First-principles data

Au4Li (I4/mmm)
functional: DFT (r2SCAN)
resistivity from phonons at 300 K (in the basal plane): 3.343 μΩ cm
resistivity from phonons at 300 K (along c): 11.35 μΩ cm
electron-phonon coupling constant λ: 0.283
electrons' mean free path at 300 K: 23.22 nm

LuAlWO6 (P312), lattice parameters set to LaAlWO6 values
functional: DFT (PBEsol)
remark: without LO-TO splitting
highest zone-center phonon: 753 cm-1

EuSc2O4I (P4/mmm)
functional: LDA+U
volume: 15.5 Å³/atom

MgCdSn2Bi4 (I-4)
functional: hybrid DFT (HSE06)
formation energy: -0.01 eV/atom

Be2HgZnS4 (Cm), on the lattice of Be2HgZnSe4
functional: SevenNet-l3i5 (machine-learned potential)
lowest optical phonon at the zone centre (negative if imaginary): 38.24 cm⁻¹

PbSnS2 (R-3m), +0.5% biaxial strain in the (0001) plane
functional: DFT (r2SCAN)
lowest optical phonon at the zone centre (negative if imaginary): -59.07 cm⁻¹

Pb6SeTe5 (C2/m)
functional: hybrid DFT (HSE06)
formation energy: -0.49 eV/atom

Al2TeSe4 (I4/m), biaxial ε_∥ = +2%, (001) plane
functional: DFT (r2SCAN)
energy relative to the unstrained cell: 2.042 meV/atom
mean in-plane stress, positive in tension: 0.622 GPa